{"compound": "dissociation of adsorbed RuF into adsorbed Ru and F on Ru(0001) with 23.6 preadsorbed B atoms per nm²", "system": "slab cell with a surface area of 1.02 nm²", "method": "optB88-vdW//rev-vdW-DF2", "remark": "the same calculation in rev-vdW-DF2 missed its lab check on clean surfaces' barriers; the layer has a lower arrangement that the search missed; the search may have missed a lower arrangement of the layer; only an estimate, as no saddle converged; the top lies below the separated reactants or products", "ETS − EIS, with the adsorbed reactant as initial state [eV]": -0.02, "ETS(covered) − ETS(clean), both relative to the gas phase [eV]": -2.08}
{"compound": "Si(NCO)3 → Si(NCO)2 + NCO (gas phase)", "method": "ωB97M-V//ωB97X-D3(BJ)", "remark": "not checked against measurements", "D_0 [eV]": 3.09}
{"compound": "AlMe2(OiPr) adsorbed on bare TiN(100)", "system": "coverage 0.86 × 10¹⁴ cm⁻², molecular state", "method": "rev-vdW-DF2", "d_min(O_ads-Ti_surf) [angstrom]": 2.11}
{"compound": "one tantalum atom on an unsupported, defect-free monolayer of 1T-PtS2", "system": "at the highest point of the minimum-energy path through the sheet", "method": "r2SCAN+rVV10", "perpendicular distance from the mid-plane of the sheet [angstrom]": 0.57, "net Bader charge of Ta [e]": 2.05, "Hirshfeld moment on Ta [μB]": 0.02, "total spin moment M_tot [μB]": 1, "r_min(Ta–S) [angstrom]": 2.34, "r_min(Ta–Pt) [angstrom]": 2.49}
{"compound": "clean (0001)-oriented α-Al2O3 surface", "system": "Cl atom (bonded to Al of the surface; Cl-surface Al 2.12 Å) of the adsorbed product of the step HfCl3* → HfCl2* + Cl* (earlier: HfCl4 dissociates at its bond to Cl), adsorbate coverage of 0.73 per nm²", "method": "r2SCAN ΔSCF on r2SCAN+rVV10 geometries", "remark": "its lab check passed, but had no case like this; the product may have lower forms", "chlorine 2p3/2 ionisation energy referred to the adsorbate-free surface's vacuum level after calibration against a single measured line [eV]": 202.80}
{"compound": "gaseous FeOBr2", "system": "name: dibromooxoiron", "method": "ωB97M-V//ωB97X-D3(BJ)", "E(anion//anion) − E(anion//neutral) [eV]": -0.52}
{"compound": "4H-SiC", "space_group": "P63mc", "system": "Cr on Si's site, 4H polytype, charge -2, spin 2, on the quasi-cubic site of Si, about C3v symmetry, nucleus: Si with 4 C at 1.83 to 1.91 Å, 3.07 Å from the atom with the most spin, mean of 3 alike", "method": "PBEsol on HSE06 geometries", "remark": "the isotropic part lacks core polarization", "A_iso(²⁹Si) [MHz]": -7.06, "anisotropic part b of the silicon-29 hyperfine interaction (where A∥ = a + 2b) [MHz]": -0.61}
{"compound": "gaseous Mo(CO)2(N2)", "system": "name: dicarbonyl(dinitrogen)molybdenum", "method": "ωB97X-D3(BJ)", "Mo–C interatomic distance (central atom to ligand) [angstrom]": 1.897, "Mo–N interatomic distance (central atom to ligand) [angstrom]": 1.991, "∠C–Mo–C [degrees]": 85, "smallest C–Mo–N bond angle [degrees]": 90, "maximum C–Mo–N valence angle [degrees]": 91}
{"compound": "gas-phase dissociative electron attachment e⁻ + CH2(SiMe3)2 → CH2SiMe3 + SiMe3⁻", "system": "parent molecule: bis(trimethylsilyl)methane", "method": "B2GP-PLYP-D3(BJ)//ωB97X-D3(BJ)", "remark": "not checked against measurements", "thermochemical threshold Eth(0 K) [eV]": 3.11}
{"compound": "gas-phase dissociation AsEt → As + C2H5", "method": "ωB97M-V//ωB97X-D3(BJ)", "remark": "not checked against measurements", "D_0 [eV]": 2.26}
{"compound": "F on Se's site in free-standing monolayer 2H-WSe2", "method": "r2SCAN+rVV10", "remark": "not checked against measurements", "ΔHf(q = 0) vs F2 gas and solid Se [eV]": -0.54}
{"compound": "gaseous TiCl4(C2H4)", "method": "PBE0-D3(BJ)", "Ti-L bond length (L bound through Cl) [angstrom]": 2.167, "smallest Ti-C interatomic distance, central atom to ligand [angstrom]": 3.926, "maximum Ti-C distance between the central atom and its ligands [angstrom]": 3.931, "IAO atomic charge at the Ti centre [e]": 1.18, "Bader partial charge on the Ti centre [e]": 2.07}
{"compound": "porous carbon-doped oxide (SiCOH) with a methyl-to-silicon ratio of 2:3 (Si27C18O45H54 supercell)", "system": "reaction Si-CH3 + HCl → Si-Cl + CH4 of one molecule with one Si-CH3 bond, one representative site, d(Si–C) = 1.83 Å, attacked Si bound to 3 O + 1 C, leaving C to 3 H + 1 Si, ∠Si–C–X = 110°, 111°, 111°", "method": "rev-vdW-DF2 on r2SCAN+rVV10 geometries", "remark": "barely checked against measurements; the glass is a bond-switching model; probably about 0.2 eV too low, to judge by coupled cluster on molecules", "energy of the activated complex relative to the free gas and the bare glass [eV]": 1.63, "activation energy Ea from the lowest-energy pre-reaction state at the bond [eV]": 2.02}
{"compound": "hydroxylated monoclinic ZrO2(-111), with 4.5 bridging OH per nm²", "system": "reaction O-H* + (O)2Zr(C5H5)(NMe2)* → (O)3Zr(C5H5)* + HNMe2 (later ligand exchange; following O-H* + ZrCp(NMe2)3 → O-Zr(C5H5)(NMe2)2* + HNMe2 and then O-H* + O-Zr(C5H5)(NMe2)2* → (O)2Zr(C5H5)(NMe2)* + HNMe2; the grafted Zr is bonded to three O of the surface), 1.33 nm² cell", "method": "transition-state theory on RPBE//r2SCAN+rVV10", "remark": "r2SCAN+rVV10 missed its lab check on barriers; the products lie above the transition state", "log10 of the rate coefficient for crossing the barrier, in s⁻¹, at 100 °C": 0.6, "log10 of the rate coefficient for crossing the barrier, in s⁻¹, at 200 °C": 3.1, "log10 of the rate coefficient for crossing the barrier, in s⁻¹, at 300 °C": 4.8, "log10 of the rate coefficient for crossing the barrier, in s⁻¹, at 400 °C": 6.0}
{"compound": "gas-phase reaction Ir(allyl)(chd) + NH3 → Ir(NH2)(chd) + propene", "system": "chd: 1,3-cyclohexadiene", "method": "ωB97M(2)//PBE0-D3(BJ)", "remark": "not checked against measurements; the barrier from the reactants' complex may be much higher", "enthalpy of activation, ΔH‡, at T = 298 K for a single step, with separated reactants as the zero of enthalpy [kJ mol⁻¹]": 70.9}
{"compound": "gaseous TaH2F", "system": "name: fluorodihydridotantalum", "method": "PBE0-D3(BJ)//ωB97X-D3(BJ)", "remark": "not checked against measurements", "IE_v [eV]": 8.26, "adiabatic IP [eV]": 7.94, "EA (vertical) [eV]": 0.54}
{"compound": "Si-I", "system": "substitutional nitrogen next to oxygen in an interstitial position, charge 0, C1 symmetry, local vibrational mode: the 3rd highest of 4", "method": "r2SCAN", "harmonic wavenumber shift Δν for ¹⁵N-for-¹⁴N substitution at the defect's nitrogen atom [cm⁻¹]": -16.9}
{"compound": "outward carbon transport at the (110)-oriented rhodium surface", "system": "1.6 C nm⁻², initial state: lowest-energy site 2.15–4.3 Å deep, final state: lowest-energy site ≤ 2.15 Å deep", "method": "rev-vdW-DF2 + harmonic transition-state theory", "log₁₀ k (T = 200 °C, k in s⁻¹)": -3.9, "log₁₀ k (T = 300 °C, k in s⁻¹)": -0.9, "log₁₀ k (T = 400 °C, k in s⁻¹)": 1.1}
{"compound": "aqueous deprotonation step [AsO2(HO2)(OH)]⁻ → [AsO3(HO2)]²⁻ + H⁺", "system": "ligand, in any protonation state: peroxide", "method": "r2SCAN-D4/SMD//B3LYP-D4 with 12 explicit outer waters", "remark": "the same calculation in ωB97M-V/SMD missed its lab check; the method's mean absolute error on like measurements is 2.6 log units", "negative base-10 logarithm of the acid dissociation constant at 25 °C": 5.9}
{"compound": "amorphous phase of Si2N2O", "system": "one He atom, bottleneck of a single cell, ring of 5 Si + 4 N + 1 O, center 2.1 Å from nearest unperturbed host atom, min. contact He–N 2.23 Å", "method": "r2SCAN+rVV10", "remark": "not checked against measurements; a learned potential made the glass", "Ea for permeation (highest transition state on the easiest route through the glass vs. the free gas) [eV]": 0.89, "percolation barrier for diffusion through the glass, measured from the deepest site [eV]": 0.87, "ZPVE contribution to the permeation energy barrier [eV]": 0.07}
{"compound": "amorphous In-Ga-O with In:Ga = 3:1", "system": "Ga atom (bonded to 4 O at 1.82 to 1.89 Å), undefected host, quenched structure no. 4", "method": "HSE06 on r2SCAN geometries", "remark": "such values missed their lab check; a learned potential made the glass", "NQCC C_Q for Ga-71 [MHz]": 20.4}
{"compound": "the gas-phase dissociative electron attachment e⁻ + AlCl(NH2)2 → Al(NH2)2⁻ + Cl", "method": "r2SCAN-D4//ωB97X-D3(BJ)", "remark": "not checked against measurements", "thermochemical threshold Eth(0 K) [eV]": 4.29}
{"compound": "added boron atom in amorphous Ta2N", "system": "in one cell, at the most stable site, with nearby atoms Ta 2.30, Ta 2.33, Ta 2.36, Ta 2.43, Ta 2.44, Ta 2.47, Ta 2.49 Å away", "method": "r2SCAN", "remark": "a learned potential made the glass", "net Bader charge of the boron atom [e]": -1.54, "rough estimate of the partial volume of boron [Å^3]": 2.5, "displacement of the most displaced host atom (Ta) [angstrom]": 0.17}
{"compound": "Cu2O(100) with 5.6 bridging OH per nm² (a model of copper's native oxide)", "system": "reaction C3H9OSi* + H* → C3H10OSi at a full inhibitor layer of (dimethylamino)trimethylsilane (bound by SiMe3(NMe2) + H* → SiC3H9* + C2H7N; 2.8 per nm²), 1.43 nm² cell", "method": "transition-state theory on r2SCAN+rVV10", "remark": "this method missed its lab check on layers' densities and losses; a lower path may exist; an unconfirmed saddle; with estimated vibrations", "Arrhenius activation energy Ea,f of the forward step, T = 250 °C [eV]": 1.94, "decadic logarithm of the prefactor k0 (in s⁻¹) for the forward step at 250 °C": 13.5, "lg(k_forward/s⁻¹) at 250 °C": -5.2, "log kb (base 10, backward reaction, s⁻¹) at 250 °C": 12.0}